First-principles data

Within r2SCAN ΔSCF on r2SCAN+rVV10 geometries, a Ru atom (bonded to 10 C, and to Al of the surface) of intact adsorbed RuCp2 on pristine am-Al2O3 surface (coverage 0.90 per nm²) (remark: its lab check passed, but had no case like this; one small patch, and a learned potential made the glass; its calibration, in a metal, may not carry over; a bond of the surface opens; less sure for a transition metal in a compound) is found to have a Ru 3d5/2 BE (vs. E_vac of the adsorbate-free surface, one-point calibration to experiment) of 288.00 eV. Within HSE06 on r2SCAN geometries, an In atom (bonded to 5 O; 2.57 Å from the defect) at interstitial H (charge -1; as a hydroxyl; nearest metals Ga at 2.5 Å, In at 2.6 Å, In at 2.7 Å, Ga at 2.8 Å and In at 3.5 Å) in non-crystalline In-Ga oxide of metal composition In:Ga = 2:1 (remark: such values missed their lab check, which had only other elements; a learned potential made the glass; it may ionize in a larger cell; metals trap two of the electrons, and in HSE06 such forms are almost never as stable as charge +1) is found to have a ¹¹⁵In quadrupolar coupling constant C_Q of -207 MHz. Within DFT (PBEsol), rock salt-type AlN:Li,Hf (12.5% Li, 25% Hf, relative to all cations) (stress-free, one quasi-random Al30Hf12Li6N48 cell) (remark: not checked against measurements) is found to have an a-axis lattice constant of 4.235 Å. Within LAK on r2SCAN geometries, an O atom (bonded to 1 In and 2 Ga; 2.87 Å from the defect) at an O vacancy holding one H (charge -1; as H on metal; the missing O was bonded to 2 In and 2 Ga; nearest metals Ga at 1.6 Å, Ga at 1.7 Å, In at 2.5 Å, In at 2.9 Å and In at 3.5 Å) in a-InGaZnO (In:Ga:Zn = 3:2:1) (remark: such values missed their lab check; a learned potential made the glass; metals trap two of the electrons, and in HSE06 such forms are almost never as stable as charge +1; includes a lasting rearrangement of the glass) is found to have a NQCC C_Q for ¹⁷O of 4.12 MHz.